Formula & Space group & Method & Remark & Heat of formation [eV per atom] \\
\hline
rhombohedral ordered In$_{0.75}$Ga$_{0.25}$As & R3m & PBEsol & doubtful: it includes the strain energy of another functional's geometry & -0.2 \\
trigonal Mg$_3$Sn$_3$S$_5$Se & P3m1 & PBEsol & - & -0.9 \\
tetragonal Pb$_2$ZrTiO$_6$ & P4/mmm & PBEsol & - & -2.4 \\
monoclinic ordered Sn$_{0.125}$Si$_{0.875}$ & Cm & PBE & doubtful: it includes the strain energy of another functional's geometry & 0.1 \\